DFT results

the fifth transition state in the aqueous cleavage of the Ge-O bond of GeF3-OSiH3 (a cluster model of SiGe's oxide) by H3PO4, 3 further explicit waters, etchant at 1 mol/L, associative path; at this point: Ge-O breaks by B3LYP-D4/C-PCM => germanium–oxygen separation along the bond to the leaving group 2.894 Å, abs(ν<sub>imag</sub>) 49 cm⁻¹
beta-Si<sub>3</sub>N<sub>4</sub> [No. 176], Si-on-N antisite defect, N site with 3 Si ligands, mean bond length 1.73 Å, net spin moment 1 μB when the charge is +2 and 0 μB when it is +1 by HISS + one-dimensional multiphonon theory with HSE06 coupling (remark: such values missed their lab check badly, and real capture can be far faster) => direct multiphonon hole capture cross-section at 300 K, charge state +1 8.1e-22 cm²
neutral Rb atom interacting with a neutral Cs atom in vacuum, head-on approach along the lowest potential curve found, at the stated c.m. energy by scalar-relativistic LDA (remark: not checked against measurements) => minimum internuclear distance at a collision energy of 1000 eV 0.700 Å, minimum internuclear distance at a collision energy of 3000 eV 0.4927 Å
3C-SiC [F-43m], Li on Si's site, neutral, 3 unpaired electrons, 1e20 defects/cm³ by HSE06 (partly with r2SCAN force constants) + T-matrix and Boltzmann transport (remark: the same calculation in r2SCAN missed its lab check; leaves out scattering by the defect's spin or reorientation; may not be converged in the phonon mesh; the change in the bonds probably reaches beyond the atoms calculated; from a small supercell, whose images affect the defect strongly) => κ<sub>ph</sub> at 300 K for a 20 nm phonon-boundary scattering length 29.1 W/(m·K), κ<sub>ph</sub> at 300 K for a 100 nm phonon-boundary scattering length 61.7 W/(m·K), κ<sub>ph</sub> at 300 K for a 1000 nm phonon-boundary scattering length 108 W/(m·K)
Ir_Si in CoSi<sub>2</sub>(111) (Si termination, depth 4.5 Å) by rev-vdW-DF2 (remark: this method missed its lab check on pure metals; the thin clean slab is slightly more stable with its upper planes slid) => reaction energy ΔE for host + Ir(s) → Ir-substituted host + Si(s) 0.33 eV, energy of segregation from the corresponding site 6.1 Å deep to this site (negative if favorable) -0.03 eV
the reactant complex of the gas-phase oxidative addition RhCp(CO) + SiH2Cl2 → RhH(SiHCl2)Cp(CO), singlet by ωB97X-D3(BJ) => entropy difference ΔS vs. free reactants (298 K, 1 bar) -173.8 J/(mol K), bond length d_Rh–Cl of the additional bond between the two reacting species 2.39 Å, Rh-Cl MBO (additional reactant–reactant bond) 0.48, Hirshfeld charge of the first reactant fragment 0.11 e
TiN [No. 225], under hydrostatic tension by r²SCAN (remark: not checked against measurements; run without spin, though a magnetic state lies lower at the highest stress; in r2SCAN an instability sets in before the peak) => theoretical strength in hydrostatic tension at the first true-stress peak 50.7 GPa, average engineering linear strain at the stress maximum 16 %, ideal strength normalized by the triaxial modulus 3B 0.057
HfO2 [Pca21], Ca migration by the interstitial mechanism, path: the lowest for long-range travel along one line, charge +2 by r²SCAN (remark: depends on the cell's size; not checked against measurements) => migration energy barrier 2.37 eV
amorphous InGaZnO_x (In/Ga/Zn molar ratio 3/2/1), Ga atom (bonded to 4 O; 3.38 Å from the defect) at interstitial H (charge +1; as a hydroxyl; nearest metals Ga at 2.4 Å, Ga at 2.7 Å, In at 2.8 Å, Ga at 3.1 Å and Ga at 3.4 Å) by r²SCAN (remark: not checked against measurements; a learned potential made the glass; without the cell's charged background, about 0.2 eV higher per unit of positive charge; with the core hole its sign may differ) => initial-state Ga 1s binding energy relative to the average for gallium in the defect-free film -0.57 eV, initial-state chemical shift of the Ga 1s XPS binding energy from the same atom's defect-free value 0.09 eV
an isolated pair of neutral Ga and Sn atoms, lowest electronic state found, the interaction energy over the bare nuclei's repulsion by scalar-relativistic r2SCAN (remark: not checked against measurements) => screening function at an interatomic distance of 0.7 Å 0.0229, screening function at an interatomic distance of 0.8 Å 0.0161, screening function at an interatomic distance of 0.9 Å 0.0112, screening function at an interatomic distance of 1 Å 0.00770, screening function at an interatomic distance of 1.1 Å 0.00525, screening function at an interatomic distance of 1.2 Å 0.00361
ferroelectric Pca21-phase ZrO<sub>2</sub> with uncompensated V_O (4.69% of O sites), Zr<sub>32</sub>O<sub>61</sub> cell relaxed to zero stress, spatially uniform P reversal passing through the tetragonal configuration by HSE06 on r2SCAN+rVV10 geometries => calculated energy band gap (at the transition state) 1.97 eV
interstitial H in amorphous In-Ga-Zn oxide (In:Ga:Zn = 10:1:1) by r²SCAN (remark: a learned potential made the glass; not checked against measurements; the RPA puts such levels lower in energy) => standard deviation σ over samples of the transition energy level ε(+1/-1), based on the energetically preferred site of each charge state, with q = -1 limited to hydride geometries 0.09 eV
α-quartz SiO2 [P3221], Sc on Si's site, charge 0, spin 1/2, about C1 symmetry, nucleus: O with 1 Si at 1.59 Å and 1 Sc at 1.91 Å, 2.94 Å from the atom with the most spin by r2SCAN on HSE06 geometries (remark: HSE06, which gave the structure, may spread the hole too far; in a test radical the isotropic part was over 25% off the all-electron value) => ¹⁷O isotropic hyperfine coupling constant -18.5 MHz, ¹⁷O anisotropic hfi parameter (A∥ − a)/2 -19.9 MHz
an O vacancy in amorphous In-Ga-Zn oxide (In:Ga:Zn = 3:1:1), 168-atom sample no. 8, Fermi level at the conduction band minimum, against ½O2 by r²SCAN (remark: a learned potential made the glass; not checked against measurements) => formation energy of the most stable site plus percolation barrier for migration, charge +2 2.59 eV
SiGe (space group F-43m) doped with 8.7×10²⁰ cm⁻³ Sb occupying 3.7% of the Ge sublattice, neutral dopants arranged periodically in an ordered alloy, fixed undoped r2SCAN cell, without spin-orbit interaction by TASK on r2SCAN geometries (remark: not checked against measurements) => E<sub>F</sub> − E<sub>C</sub> (rigid-band approximation, undoped host at the same electron concentration) 0.265 eV, N(E<sub>F</sub>) of the undoped host with rigid bands filled to the same electron concentration 5e+21 per eV per cm³
tetragonal (P42/nmc) HfO2 with Nd on 6.25% of the cation sites and compensating vacancies on 1.56% of the O sites, clamped to the polar phase's (111) plane at -2% biaxial strain, in its own lowest orientation, one quasi-random Hf30Nd2O63 cell by r2SCAN+rVV10 (remark: this method missed its lab check; the tetragonal cell is distorted, and is tetragonal only on average; linear only in small fields) => ε<sub>r</sub>^S (static, mean) 37.1, out-of-plane static dielectric constant (constant strain, fourfold axis ~55° from the surface normal) 54.8, lowest principal static dielectric constant at constant strain 23.7, intermediate principal value of the clamped static dielectric tensor 25.6, largest principal static dielectric constant at fixed strain 61.9
gas-phase ion-pair dissociation e⁻ + NHBr<sub>2</sub> → NHBr⁺ + Br⁻ + e⁻ by r2SCAN-D4//ωB97X-D3(BJ) (remark: not checked against measurements; a ground state's spin is unsure) => thermodynamic threshold energy at 0 K 8.30 eV
NaCl-type AlN with Lu substituting 25% of the cations, fully relaxed Al<sub>36</sub>Lu<sub>12</sub>N<sub>48</sub> supercell, one special quasi-random structure by r2SCAN+rVV10 => mean net Bader charge of Al 2.52 e, mean net Bader charge of Lu 1.94 e, mean net Bader charge of N -2.37 e
an N vacancy near the interface of SiO2 on the polar faces of Al0.25Ga0.75N, 1.3 Å into the Al0.25Ga0.75N from interface 1, the metal face, (0001), of Al0.25Ga0.75N against SiO2, total charge +1, reaction: the N vacancy + H2 → 2 H on its cations by r2SCAN + harmonic transition-state theory (remark: one path at one site in one model; only H's modes are counted; no tunnelling; not checked against measurements) => KIE (k<sub>H</sub>/k<sub>D</sub>) of the forward reaction at 125 °C 2.2, KIE (k<sub>H</sub>/k<sub>D</sub>) of the forward reaction at 400 °C 2.1, hydrogen-to-deuterium isotope effect on the backward reaction rate at 125 °C 1.3, hydrogen-to-deuterium isotope effect on the backward reaction rate at 400 °C 1.4
amorphous InGaZnO<sub>4</sub> quenched at 270 K/ps, Zn atom (bonded to 4 O at 1.93 to 2.18 Å), non-defective cell, melt-quench realization 4 by HSE06 on r2SCAN geometries (remark: such values missed their lab check; a learned potential made the glass) => QCC C_Q for Zn-67 26.5 MHz
Ru(0001) under 1.5% of biaxial tension by r2SCAN+rVV10 => work function φ 5.08 eV
additional C atom in a-TaN, ensemble average over cells, tunneling effects ignored by RPBE + harmonic transition-state theory on rescaled r2SCAN geometries and vibrations (remark: not checked against measurements; a most stable site has a host atom moved to another place, and a lower one may have been missed; leaves out a cell with no converged saddle; for H in metallic glasses such barriers are mostly above the measured ones; a learned potential made the glass; may be off by several orders of magnitude) => log10 diffusivity (m²/s, 25 °C) -66.3, log10 diffusivity (m²/s, 100 °C) -54.2, log10 diffusivity (m²/s, 400 °C) -32.9
Ni(CH2CHCH)Cp adsorbed on Ni-terminated δ-Ni2Si(100) (axes b < a < c) by rev-vdW-DF2 => shortest Ni-Si distance (adsorbate Ni, surface Si) 2.33 Å, d<sub>min</sub>(Ni_ads-Ni_surf) 2.58 Å, shortest C-Ni distance (adsorbate C, surface Ni) 1.90 Å, shortest H-Ni distance (adsorbate H, surface Ni) 1.77 Å, length of the longest Ni-C bond within the adsorbed species 2.23 Å, longest C-C bond length in the adsorbate 1.48 Å
polar orthorhombic Hf<sub>0.5</sub>Zr<sub>0.5</sub>O<sub>2</sub> (space group Pca2₁), fully relaxed Hf<sub>16</sub>Zr<sub>16</sub>O<sub>64</sub> supercell, one special quasi-random structure by r2SCAN+rVV10 => mass per unit volume 8.272 g/cm³, effective polar phonon frequency 310 cm⁻¹
clean (001) face of TiSi<sub>2</sub> in the C54 structure, surface Ti atom (bonded to 7 Si, and to O of the adsorbate; level with the adsorbate-free surface's top heavy atom) beside reacted O3 (split into 3 × O (on Si and Ti)), surface concentration Γ = 0.64 nm⁻² by r2SCAN ΔSCF on r2SCAN+rVV10 geometries (remark: its lab check passed, but had no case like this; the thin slab distorts; the surface is metastable, as it has a lower form; other products may be lower) => XPS chemical shift of Ti 2p3/2 from the substrate component 0.90 eV, Ti 2p3/2 core-level shift excluding final-state screening, relative to the same line of the substrate 1.17 eV, Ti 2p3/2 XPS shift due to final-state effects, measured from the substrate's own peak -0.27 eV
the reaction WOF4* + Al* → WOF3* + AlF* on W(110) by harmonic transition-state theory on RPBE//rev-vdW-DF2 (remark: the path may rise further; only an estimate, as no saddle converged) => 200 °C forward rate constant per site at unit coverages, log10(k/s⁻¹) 10.5, 300 °C forward rate constant per site at unit coverages, log10(k/s⁻¹) 10.9, 400 °C forward rate constant per site at unit coverages, log10(k/s⁻¹) 11.2, log10 of the backward rate constant in site⁻¹ s⁻¹ at 300 °C and unit coverages -6.0
LuNi4B [P6/mmm], (10-11) top surface, current in that plane and perpendicular to [-12-10], single crystal with fully diffuse surfaces by r2SCAN + a Boltzmann size-effect model (remark: not checked against measurements; its bulk resistivity comes from a calculation that missed its lab check) => 295 K resistivity of a square nanowire, 5 nm × 5 nm cross-section 41.4 μΩ-cm, 295 K resistivity of a square nanowire, 10 nm × 10 nm cross-section 27.8 μΩ-cm, 295 K resistivity of a square nanowire, 20 nm × 20 nm cross-section 20.9 μΩ-cm
the gas-phase dissociation Mo(PhEt)(CO)2⁺ → Mo(PhEt)(CO)⁺ + CO, PhEt: ethylbenzene by ωB97M-V//ωB97X-D3(BJ) (remark: not checked against measurements; far from the other functionals) => 0 K dissociation energy 1.53 eV
silicon-rich hydrogenated amorphous silicon nitride (SiN:H) with 13% H (modelled as Si52N56H16), reaction Si-N + NH3 → Si-NH2 + H-N of one molecule with one Si-N bond, at one 1.83 Å bond picked for a low product, with the attacked Si bonded to 3 N and 1 Si, and the leaving N to 3 Si at angles of 114° and 125° to the bond by PBE0-D3(BJ) on r2SCAN+rVV10 geometries (remark: the glass is a bond-switching model) => calculated E<sub>g</sub> (Γ point, unreacted cell without the molecule) 4.09 eV, calculated Γ-point band gap of the supercell in the pre-reaction complex 3.98 eV, calculated supercell bandgap at the Γ point in the transition state 4.03 eV, calculated E<sub>g</sub>(Γ) of the product cell 4.05 eV
the gas-phase dissociative electron attachment e⁻ + Si(nPr)Cl2 → Si(nPr)Cl + Cl⁻ by B2GP-PLYP-D3(BJ)//ωB97X-D3(BJ) (remark: not checked against measurements) => thermodynamic threshold energy at 0 K -0.10 eV
wurtzite GaN [No. 186], Ti interstitial, total magnetic moment 1 μB for q = +3 and 2 μB for q = +2 by DD-r2SCAN => transition level ε(+2/+3) measured from the VBM 2.04 eV, transition level ε(+2/+3) measured down from the CBM 1.65 eV
elementary step SiH<sub>2</sub>(CH<sub>3</sub>)<sub>2</sub>* + * → SiH(CH<sub>3</sub>)<sub>2</sub>* + H* on Mo(110) by r2SCAN+rVV10//rev-vdW-DF2 (remark: not checked against measurements) => ΔE of reaction with adsorbates at infinite separation -0.32 eV